According to transition-state theory on r2SCAN+rVV10, the reaction Si-H + NH3 → Si-NH2 + H2 of one molecule with one Si-H bond in hydrogenated silicon nitride glass (SiN:H, H atomic fraction 20%) represented by Si44N62H26 (at one 1.49 Å bond picked for a low product, with the attacked Si bonded to 1 H and 3 N, and the leaving H to 1 Si) (remark: not checked against measurements; the glass is a bond-switching model; no tunnelling or back reaction) has a log10 prefactor (s⁻¹, incl. ZPE term, 25 °C) of 12.6, a log10 rate coefficient (s⁻¹, molecule already at the bond, 400 °C) of -8.5, a decadic logarithm of the rate in s⁻¹, normalised per bond, with the dissolved molecules in equilibrium with 1 bar of gas at 400 °C of -9.5, a log10 prefactor (s⁻¹, incl. ZPE term, 400 °C) of 11.4, a log10 rate coefficient (s⁻¹, molecule already at the bond, 900 °C) of -0.3 and a decadic logarithm of the rate in s⁻¹, normalised per bond, with the dissolved molecules in equilibrium with 1 bar of gas at 900 °C of -3.1.

At the transition-state theory on r2SCAN+rVV10 level, the reaction Si-O + HF → Si-F + H-O of one molecule with one Si-O bond in borosilicate glass with an atomic ratio B:Si = 4:15 (modeled as Si30B8O72) (at one 1.63 Å bond picked for a low product, with the attacked Si bonded to 4 O, and the leaving O to 1 B and 1 Si at an angle of 137° to the bond) (remark: not checked against measurements; the glass is a bond-switching model; no tunnelling or back reaction) shows a log10 prefactor (s⁻¹, incl. ZPE term, 900 °C) of 12.7.

At the transition-state theory on r2SCAN+rVV10 level, the reaction Si-C + HF → Si-F + H-C of one molecule with one Si-C bond in amorphous SiOCN network in which 11% of the atoms are hydrogen (simulation cell Si40O40N18C10H14) (at one 1.88 Å bond picked as typical, with the attacked Si bonded to 2 O, 1 N and 1 C, and the leaving C to 2 H and 2 Si at angles of 106°, 106° and 129° to the bond) (remark: not checked against measurements; the glass is a bond-switching model; no tunnelling or back reaction) shows a log10 prefactor (s⁻¹, incl. ZPE term, 25 °C) of 14.1, a log10 rate coefficient (s⁻¹, molecule already at the bond, 400 °C) of -1.1, a decadic logarithm of the rate in s⁻¹, normalised per bond, with the dissolved molecules in equilibrium with 1 bar of gas at 400 °C of -5.1, a log10 prefactor (s⁻¹, incl. ZPE term, 400 °C) of 13.1, a log10 rate coefficient (s⁻¹, molecule already at the bond, 900 °C) of 4.7 and a decadic logarithm of the rate in s⁻¹, normalised per bond, with the dissolved molecules in equilibrium with 1 bar of gas at 900 °C of -0.4.

At the transition-state theory on r2SCAN+rVV10 level, the reaction Si-C + NH3 → Si-NH2 + H-C of one molecule with one Si-C bond in Si32C16O48H32 supercell representing OSG (SiCOH) with one CH2 bridge per three oxygen bridges (at one 1.84 Å bond picked for a low product, with the attacked Si bonded to 3 O and 1 C, and the leaving C to 2 H and 2 Si at angles of 106°, 111° and 117° to the bond) (remark: not checked against measurements; the glass is a bond-switching model; no tunnelling or back reaction) shows a log10 prefactor (s⁻¹, incl. ZPE term, 25 °C) of 11.9, a log10 rate coefficient (s⁻¹, molecule already at the bond, 400 °C) of -6.6, a decadic logarithm of the rate in s⁻¹, normalised per bond, with the dissolved molecules in equilibrium with 1 bar of gas at 400 °C of -9.0, a log10 prefactor (s⁻¹, incl. ZPE term, 400 °C) of 11.1, a log10 rate coefficient (s⁻¹, molecule already at the bond, 900 °C) of 0.7 and a decadic logarithm of the rate in s⁻¹, normalised per bond, with the dissolved molecules in equilibrium with 1 bar of gas at 900 °C of -2.8.

According to transition-state theory on r2SCAN+rVV10, the reaction Si-CH3 + HCl → Si-Cl + CH4 of one molecule with one Si-CH3 bond in organosilicate glass (SiCOH) with one methyl group to three Si (modelled as Si30C10O55H30) (at one 1.84 Å bond picked for a low product, with the attacked Si bonded to 3 O and 1 C, and the leaving C to 3 H and 1 Si at angles of 111°, 111° and 111° to the bond) (remark: not checked against measurements; the glass is a bond-switching model; no tunnelling or back reaction) has a log10 prefactor (s⁻¹, incl. ZPE term, 25 °C) of 11.8, a log10 rate coefficient (s⁻¹, molecule already at the bond, 400 °C) of -4.7, a decadic logarithm of the rate in s⁻¹, normalised per bond, with the dissolved molecules in equilibrium with 1 bar of gas at 400 °C of -8.4, a log10 prefactor (s⁻¹, incl. ZPE term, 400 °C) of 11.7, a log10 rate coefficient (s⁻¹, molecule already at the bond, 900 °C) of 2.2 and a decadic logarithm of the rate in s⁻¹, normalised per bond, with the dissolved molecules in equilibrium with 1 bar of gas at 900 °C of -2.4.

At the transition-state theory on r2SCAN+rVV10 level, the reaction Si-CH3 + HCl → Si-Cl + CH4 of one molecule with one Si-CH3 bond in amorphous Si36N22C28H54 (SiCN:H, [H] = 39 at.%) (at one 1.87 Å bond picked for a low transition state, with the attacked Si bonded to 1 N and 3 C, and the leaving C to 3 H and 1 Si at angles of 111°, 111° and 112° to the bond) (remark: not checked against measurements; the glass is a bond-switching model; the highest of 2 saddles; a higher saddle may lie on the way; no tunnelling or back reaction) shows a log10 prefactor (s⁻¹, incl. ZPE term, 25 °C) of 12.9, a log10 rate coefficient (s⁻¹, molecule already at the bond, 400 °C) of 5.9, a decadic logarithm of the rate in s⁻¹, normalised per bond, with the dissolved molecules in equilibrium with 1 bar of gas at 400 °C of 1.5, a log10 prefactor (s⁻¹, incl. ZPE term, 400 °C) of 12.2, a log10 rate coefficient (s⁻¹, molecule already at the bond, 900 °C) of 8.4 and a decadic logarithm of the rate in s⁻¹, normalised per bond, with the dissolved molecules in equilibrium with 1 bar of gas at 900 °C of 3.4.

According to transition-state theory on r2SCAN+rVV10, the reaction Si-O + HF → Si-F + H-O of one molecule with one Si-O bond in amorphous SiOₓ with x = 1.75 (modelled as Si40O70) (at one 1.62 Å bond picked as typical, with the attacked Si bonded to 4 O, and the leaving O to 2 Si at an angle of 125° to the bond) (remark: not checked against measurements; the glass is a bond-switching model; the attacked bond doesn't fully break; no tunnelling or back reaction) has a log10 prefactor (s⁻¹, incl. ZPE term, 25 °C) of 13.0, a log10 rate coefficient (s⁻¹, molecule already at the bond, 400 °C) of 2.4, a decadic logarithm of the rate in s⁻¹, normalised per bond, with the dissolved molecules in equilibrium with 1 bar of gas at 400 °C of -0.8, a log10 prefactor (s⁻¹, incl. ZPE term, 400 °C) of 12.2, a log10 rate coefficient (s⁻¹, molecule already at the bond, 900 °C) of 6.3 and a decadic logarithm of the rate in s⁻¹, normalised per bond, with the dissolved molecules in equilibrium with 1 bar of gas at 900 °C of 1.9.

According to transition-state theory on r2SCAN+rVV10, the reaction Si-N + NH3 → Si-NH2 + H-N of one molecule with one Si-N bond in amorphous Si3N4 (at one 1.74 Å bond picked as typical, with the attacked Si bonded to 4 N, and the leaving N to 3 Si at angles of 118° and 124° to the bond) (remark: not checked against measurements; a learned potential made the glass; other bonds change too; the highest of 2 saddles; includes the molecule's move from another atom, where it may react more easily; the attacked bond doesn't fully break; a higher saddle may lie on the way; no tunnelling or back reaction) has a log10 prefactor (s⁻¹, incl. ZPE term, 25 °C) of 14.3, a log10 rate coefficient (s⁻¹, molecule already at the bond, 400 °C) of 2.9, a log10 prefactor (s⁻¹, incl. ZPE term, 400 °C) of 13.6, a log10 rate coefficient (s⁻¹, molecule already at the bond, 900 °C) of 7.3 and a log10 prefactor (s⁻¹, incl. ZPE term, 900 °C) of 13.5.

According to transition-state theory on r2SCAN+rVV10, the reaction Si-O + H2 → Si-H + H-O of one molecule with one Si-O bond in HfSiO4 in the amorphous state (at one 1.59 Å bond picked for a low transition state, with the attacked Si bonded to 4 O, and the leaving O to 1 Si and 1 Hf at an angle of 103° to the bond) (remark: not checked against measurements; a learned potential made the glass; the attacked bond doesn't fully break; no tunnelling or back reaction) has a log10 prefactor (s⁻¹, incl. ZPE term, 25 °C) of 12.1, a log10 prefactor (s⁻¹, incl. ZPE term, 400 °C) of 11.8 and a log10 prefactor (s⁻¹, incl. ZPE term, 900 °C) of 11.5.

At the transition-state theory on r2SCAN+rVV10 level, the reaction Si-O + NH3 → Si-NH2 + H-O of one molecule with one Si-O bond in Si2N2O in the amorphous state (at one 1.63 Å bond picked for a low transition state, with the attacked Si bonded to 3 O and 1 N, and the leaving O to 2 Si at an angle of 122° to the bond) (remark: not checked against measurements; a learned potential made the glass; the attacked bond doesn't fully break; no tunnelling or back reaction) shows a log10 prefactor (s⁻¹, incl. ZPE term, 25 °C) of 15.2, a log10 rate coefficient (s⁻¹, molecule already at the bond, 400 °C) of 3.1, a decadic logarithm of the rate in s⁻¹, normalised per bond, with the dissolved molecules in equilibrium with 1 bar of gas at 400 °C of 1.7, a log10 prefactor (s⁻¹, incl. ZPE term, 400 °C) of 14.0, a log10 rate coefficient (s⁻¹, molecule already at the bond, 900 °C) of 7.4 and a decadic logarithm of the rate in s⁻¹, normalised per bond, with the dissolved molecules in equilibrium with 1 bar of gas at 900 °C of 3.2.

At the transition-state theory on r2SCAN+rVV10 level, the reaction Si-CH3 + HF → Si-F + CH4 of one molecule with one Si-CH3 bond in amorphous organosilicate dielectric (SiCOH) containing one -CH3 group per silicon atom (simulated as Si22C22O33H66) (at one 1.84 Å bond picked as typical, with the attacked Si bonded to 3 O and 1 C, and the leaving C to 3 H and 1 Si at angles of 110°, 111° and 112° to the bond) (remark: not checked against measurements; the glass is a bond-switching model; no tunnelling or back reaction) shows a log10 prefactor (s⁻¹, incl. ZPE term, 900 °C) of 12.5.

According to transition-state theory on r2SCAN+rVV10, the reaction Si-O + H2O → Si-OH + H-O of one molecule with one Si-O bond in a-SiO2 with a low mass density (at one 1.63 Å bond picked as typical, with the attacked Si bonded to 4 O, and the leaving O to 2 Si at an angle of 136° to the bond) (remark: not checked against measurements; the glass is a bond-switching model; no tunnelling or back reaction) has a log10 prefactor (s⁻¹, incl. ZPE term, 25 °C) of 14.1, a log10 rate coefficient (s⁻¹, molecule already at the bond, 400 °C) of 2.5, a decadic logarithm of the rate in s⁻¹, normalised per bond, with the dissolved molecules in equilibrium with 1 bar of gas at 400 °C of -5.0, a log10 prefactor (s⁻¹, incl. ZPE term, 400 °C) of 13.2, a log10 rate coefficient (s⁻¹, molecule already at the bond, 900 °C) of 6.8 and a decadic logarithm of the rate in s⁻¹, normalised per bond, with the dissolved molecules in equilibrium with 1 bar of gas at 900 °C of -0.7.

According to transition-state theory on r2SCAN+rVV10, the reaction As-As + H2O → As-OH + H-As of one molecule with one As-As bond in As2Se3 in the amorphous state (at one 2.48 Å bond picked as typical, with the attacked As bonded to 2 Se and 1 As, and the leaving As to 2 Se and 1 As at angles of 87° and 88° to the bond) (remark: not checked against measurements; a learned potential made the glass; other bonds change too; no tunnelling or back reaction) has a log10 prefactor (s⁻¹, incl. ZPE term, 900 °C) of 12.4.

According to transition-state theory on r2SCAN+rVV10, the reaction Si-C + HF → Si-F + H-C of one molecule with one Si-C bond in amorphous silicon oxycarbide with 9% C and no H (modelled as Si42C10O64) (at one 1.89 Å bond picked as typical, with the attacked Si bonded to 2 O and 2 C, and the leaving C to 4 Si at angles of 84°, 103° and 112° to the bond) (remark: not checked against measurements; the glass is a bond-switching model; no tunnelling or back reaction) has a log10 prefactor (s⁻¹, incl. ZPE term, 25 °C) of 14.1, a log10 rate coefficient (s⁻¹, molecule already at the bond, 400 °C) of -2.2, a decadic logarithm of the rate in s⁻¹, normalised per bond, with the dissolved molecules in equilibrium with 1 bar of gas at 400 °C of -10.3, a log10 prefactor (s⁻¹, incl. ZPE term, 400 °C) of 13.1, a log10 rate coefficient (s⁻¹, molecule already at the bond, 900 °C) of 4.0 and a decadic logarithm of the rate in s⁻¹, normalised per bond, with the dissolved molecules in equilibrium with 1 bar of gas at 900 °C of -3.6.

At the transition-state theory on r2SCAN+rVV10 level, the reaction Hf-O + H2 → Hf-H + H-O of one molecule with one Hf-O bond in HfO2 in the amorphous state (at one 2 Å bond picked as typical, with the attacked Hf bonded to 5 O, and the leaving O to 4 Hf at angles of 102°, 108° and 123° to the bond) (remark: not checked against measurements; a learned potential made the glass; other bonds change too; includes the molecule's move from another atom, where it may react more easily; rough, as the saddle's unstable mode wasn't resolved; the attacked bond doesn't fully break; a higher saddle may lie on the way; no tunnelling or back reaction) shows a log10 prefactor (s⁻¹, incl. ZPE term, 25 °C) of 12.9, a log10 prefactor (s⁻¹, incl. ZPE term, 400 °C) of 12.8 and a log10 prefactor (s⁻¹, incl. ZPE term, 900 °C) of 12.8.

According to transition-state theory on r2SCAN+rVV10, the reaction Si-C + H2O → Si-OH + H-C of one molecule with one Si-C bond in amorphous Si46N32C26H28 (SiCN:H, [H] = 21 at.%) (at one 1.92 Å bond picked for a low transition state, with the attacked Si bonded to 1 H, 1 N and 2 C, and the leaving C to 1 H and 3 Si at angles of 97°, 112° and 133° to the bond) (remark: not checked against measurements; the glass is a bond-switching model; other bonds change too; no tunnelling or back reaction) has a log10 prefactor (s⁻¹, incl. ZPE term, 25 °C) of 12.6, a log10 prefactor (s⁻¹, incl. ZPE term, 400 °C) of 12.5 and a log10 prefactor (s⁻¹, incl. ZPE term, 900 °C) of 12.5.

At the transition-state theory on r2SCAN+rVV10 level, the reaction Si-F + HCl → Si-Cl + HF of one molecule with one Si-F bond in fluorosilicate glass (SiOF) with 7% F (modelled as Si36F8O68) (at one 1.58 Å bond picked for a low product, with the attacked Si bonded to 1 F and 3 O, and the leaving F to 1 Si) (remark: not checked against measurements; the glass is a bond-switching model; no tunnelling or back reaction) shows a log10 prefactor (s⁻¹, incl. ZPE term, 25 °C) of 12.1, a log10 rate coefficient (s⁻¹, molecule already at the bond, 400 °C) of -2.4, a decadic logarithm of the rate in s⁻¹, normalised per bond, with the dissolved molecules in equilibrium with 1 bar of gas at 400 °C of -5.5, a log10 prefactor (s⁻¹, incl. ZPE term, 400 °C) of 11.6, a log10 rate coefficient (s⁻¹, molecule already at the bond, 900 °C) of 3.4 and a decadic logarithm of the rate in s⁻¹, normalised per bond, with the dissolved molecules in equilibrium with 1 bar of gas at 900 °C of -0.7.

At the transition-state theory on r2SCAN+rVV10 level, the reaction P=O + NH3 → P(NH2)-OH of one molecule with one P=O bond in phosphosilicate glass with one P to eight Si (modelled as Si32P4O74) (at one 1.45 Å bond picked as typical, with the attacked P bonded to 4 O, and the double bond's O to 1 P) (remark: not checked against measurements; the glass is a bond-switching model; no tunnelling or back reaction) shows a log10 prefactor (s⁻¹, incl. ZPE term, 900 °C) of 10.9.

According to transition-state theory on r2SCAN+rVV10, the reaction Si-OH + H2O → Si-OH + H2O of one molecule with one Si-OH bond in a-SiO2 (1 OH per 6 Si, Si36O75H6 supercell) (at one 1.62 Å bond picked as typical, with the attacked Si bonded to 4 O, and the leaving O to 1 H and 1 Si at an angle of 118° to the bond) (remark: not checked against measurements; the glass is a bond-switching model; the highest of 2 saddles; no tunnelling or back reaction) has a log10 prefactor (s⁻¹, incl. ZPE term, 25 °C) of 14.0, a log10 rate coefficient (s⁻¹, molecule already at the bond, 400 °C) of 2.1, a decadic logarithm of the rate in s⁻¹, normalised per bond, with the dissolved molecules in equilibrium with 1 bar of gas at 400 °C of -2.4, a log10 prefactor (s⁻¹, incl. ZPE term, 400 °C) of 13.1, a log10 rate coefficient (s⁻¹, molecule already at the bond, 900 °C) of 6.5 and a decadic logarithm of the rate in s⁻¹, normalised per bond, with the dissolved molecules in equilibrium with 1 bar of gas at 900 °C of 0.6.

At the transition-state theory on r2SCAN+rVV10 level, the reaction B-O + NH3 → B-NH2 + H-O of one molecule with one B-O bond in borophosphosilicate glass with three B and two P to 14 Si (modelled as Si28B6P4O75) (at one 1.36 Å bond picked as typical, with the attacked B bonded to 3 O, and the leaving O to 1 B and 1 Si at an angle of 127° to the bond) (remark: not checked against measurements; the glass is a bond-switching model; no tunnelling or back reaction) shows a log10 prefactor (s⁻¹, incl. ZPE term, 25 °C) of 15.5, a log10 rate coefficient (s⁻¹, molecule already at the bond, 400 °C) of 0.9, a decadic logarithm of the rate in s⁻¹, normalised per bond, with the dissolved molecules in equilibrium with 1 bar of gas at 400 °C of -2.3, a log10 prefactor (s⁻¹, incl. ZPE term, 400 °C) of 14.1, a log10 rate coefficient (s⁻¹, molecule already at the bond, 900 °C) of 6.2 and a decadic logarithm of the rate in s⁻¹, normalised per bond, with the dissolved molecules in equilibrium with 1 bar of gas at 900 °C of 1.0.

According to transition-state theory on r2SCAN+rVV10, the reaction Si-H + NH3 → Si-NH2 + H2 of one molecule with one Si-H bond in Si40C44H60 model of a-SiC:H at 42 at% H (at one 1.5 Å bond picked for a low transition state, with the attacked Si bonded to 1 H and 3 C, and the leaving H to 1 Si) (remark: not checked against measurements; the glass is a bond-switching model; other bonds change too; rough, as the saddle's unstable mode wasn't resolved; no tunnelling or back reaction) has a log10 prefactor (s⁻¹, incl. ZPE term, 900 °C) of 10.9.

At the transition-state theory on r2SCAN+rVV10 level, the reaction Al-O + H2O → Al-OH + H-O of one molecule with one Al-O bond in Al2O3 in the amorphous state (at one 1.79 Å bond picked as typical, with the attacked Al bonded to 4 O, and the leaving O to 3 Al at angles of 125° and 134° to the bond) (remark: not checked against measurements; a learned potential made the glass; other bonds change too; includes the molecule's move from another atom, where it may react more easily; the attacked bond doesn't fully break; no tunnelling or back reaction) shows a log10 prefactor (s⁻¹, incl. ZPE term, 25 °C) of 12.5, a log10 prefactor (s⁻¹, incl. ZPE term, 400 °C) of 13.0 and a log10 prefactor (s⁻¹, incl. ZPE term, 900 °C) of 13.2.

At the transition-state theory on r2SCAN+rVV10 level, the reaction Ge-O + H2O → Ge-OH + H-O of one molecule with one Ge-O bond in amorphous GeO2 (at one 1.76 Å bond picked as typical, with the attacked Ge bonded to 4 O, and the leaving O to 2 Ge at an angle of 126° to the bond) (remark: not checked against measurements; a learned potential made the glass; other bonds change too; the highest of 2 saddles; includes the molecule's move from another atom, where it may react more easily; no tunnelling or back reaction) shows a log10 prefactor (s⁻¹, incl. ZPE term, 25 °C) of 14.5, a log10 rate coefficient (s⁻¹, molecule already at the bond, 400 °C) of 2.9, a log10 prefactor (s⁻¹, incl. ZPE term, 400 °C) of 13.7, a log10 rate coefficient (s⁻¹, molecule already at the bond, 900 °C) of 7.2 and a log10 prefactor (s⁻¹, incl. ZPE term, 900 °C) of 13.4.

According to transition-state theory on r2SCAN+rVV10, the reaction Si-N + HF → Si-F + H-N of one molecule with one Si-N bond in amorphous SiBCN network in which 8% of the atoms are hydrogen (simulation cell Si28B24N54C8H10) (at one 1.78 Å bond picked as typical, with the attacked Si bonded to 4 N, and the leaving N to 3 Si at angles of 111° and 122° to the bond) (remark: not checked against measurements; the glass is a bond-switching model; no tunnelling or back reaction) has a log10 prefactor (s⁻¹, incl. ZPE term, 25 °C) of 13.3, a log10 prefactor (s⁻¹, incl. ZPE term, 400 °C) of 13.0 and a log10 prefactor (s⁻¹, incl. ZPE term, 900 °C) of 12.9.

At the transition-state theory on r2SCAN+rVV10 level, the reaction Si-O + H2O → Si-OH + H-O of one molecule with one Si-O bond in x = 1.5 composition of a-SiOₓ modeled by Si44O66 (at one 1.63 Å bond picked as typical, with the attacked Si bonded to 4 O, and the leaving O to 2 Si at an angle of 156° to the bond) (remark: not checked against measurements; the glass is a bond-switching model; no tunnelling or back reaction) shows a log10 prefactor (s⁻¹, incl. ZPE term, 900 °C) of 11.6.

At the transition-state theory on r2SCAN+rVV10 level, the reaction Si-O + HF → Si-F + H-O of one molecule with one Si-O bond in amorphous carbon-doped silicon oxide (SiCOH) with a methyl/Si molar ratio of two thirds (represented by Si27C18O45H54) (at one 1.63 Å bond picked as typical, with the attacked Si bonded to 3 O and 1 C, and the leaving O to 2 Si at an angle of 145° to the bond) (remark: not checked against measurements; the glass is a bond-switching model; no tunnelling or back reaction) shows a log10 prefactor (s⁻¹, incl. ZPE term, 25 °C) of 12.3, a log10 rate coefficient (s⁻¹, molecule already at the bond, 400 °C) of 1.9, a decadic logarithm of the rate in s⁻¹, normalised per bond, with the dissolved molecules in equilibrium with 1 bar of gas at 400 °C of -1.7, a log10 prefactor (s⁻¹, incl. ZPE term, 400 °C) of 11.8, a log10 rate coefficient (s⁻¹, molecule already at the bond, 900 °C) of 5.9 and a decadic logarithm of the rate in s⁻¹, normalised per bond, with the dissolved molecules in equilibrium with 1 bar of gas at 900 °C of 1.4.

At the transition-state theory on r2SCAN+rVV10 level, the reaction Si-O + H2O → Si-OH + H-O of one molecule with one Si-O bond in Si4O5N2 in the amorphous state (at one 1.67 Å bond picked for a low product, with the attacked Si bonded to 3 O and 1 N, and the leaving O to 2 Si at an angle of 91° to the bond) (remark: not checked against measurements; a learned potential made the glass; the highest of 3 saddles; rough, as the saddle's unstable mode wasn't resolved; no tunnelling or back reaction) shows a log10 prefactor (s⁻¹, incl. ZPE term, 900 °C) of 11.5.

According to transition-state theory on r2SCAN+rVV10, the reaction Si-Si + HF → Si-F + H-Si of one molecule with one Si-Si bond in a-Si:H supercell of composition H12Si108 (hydrogen atomic fraction 10%) (at one 2.36 Å bond picked as typical, with the attacked Si bonded to 4 Si, and the leaving Si to 4 Si at angles of 88°, 102° and 111° to the bond) (remark: not checked against measurements; a learned potential made the glass; the highest of 2 saddles; no tunnelling or back reaction) has a log10 prefactor (s⁻¹, incl. ZPE term, 25 °C) of 15.1, a log10 rate coefficient (s⁻¹, molecule already at the bond, 400 °C) of 6.5, a log10 prefactor (s⁻¹, incl. ZPE term, 400 °C) of 14.0, a log10 rate coefficient (s⁻¹, molecule already at the bond, 900 °C) of 9.4 and a log10 prefactor (s⁻¹, incl. ZPE term, 900 °C) of 13.7.

At the transition-state theory on r2SCAN+rVV10 level, the reaction Si-O + HF → Si-F + H-O of one molecule with one Si-O bond in Al2SiO5 in the amorphous state (at one 1.7 Å bond picked as typical, with the attacked Si bonded to 4 O, and the leaving O to 2 Si and 1 Al at angles of 92° and 139° to the bond) (remark: not checked against measurements; a learned potential made the glass; other bonds change too; includes the molecule's move from another atom, where it may react more easily; no tunnelling or back reaction) shows a log10 prefactor (s⁻¹, incl. ZPE term, 25 °C) of 13.9, a log10 prefactor (s⁻¹, incl. ZPE term, 400 °C) of 13.5 and a log10 prefactor (s⁻¹, incl. ZPE term, 900 °C) of 13.4.

According to transition-state theory on r2SCAN+rVV10, the reaction Na-O + H2O → Na-OH + H-O of one molecule with one Na-O bond in Na2Si2O5 in the amorphous state (at one 2.48 Å bond picked for a low transition state, with the attacked Na bonded to 4 O, and the leaving O to 1 Si and 3 Na at angles of 96°, 120° and 121° to the bond) (remark: not checked against measurements; a learned potential made the glass; other bonds change too; leaves out any barrier to the bond's final parting; no tunnelling or back reaction) has a log10 prefactor (s⁻¹, incl. ZPE term, 25 °C) of 13.0, a log10 prefactor (s⁻¹, incl. ZPE term, 400 °C) of 13.1 and a log10 prefactor (s⁻¹, incl. ZPE term, 900 °C) of 13.2.

At the transition-state theory on r2SCAN+rVV10 level, the reaction Sr-O + H2O → Sr-OH + H-O of one molecule with one Sr-O bond in SrTiO3 in the amorphous state (at one 2.41 Å bond picked for a low product, with the attacked Sr bonded to 7 O, and the leaving O to 1 Ti and 3 Sr at angles of 98°, 112° and 116° to the bond) (remark: not checked against measurements; a learned potential made the glass; other bonds change too; the attacked bond doesn't fully break; no tunnelling or back reaction) shows a log10 prefactor (s⁻¹, incl. ZPE term, 25 °C) of 13.4, a log10 prefactor (s⁻¹, incl. ZPE term, 400 °C) of 13.1 and a log10 prefactor (s⁻¹, incl. ZPE term, 900 °C) of 13.1.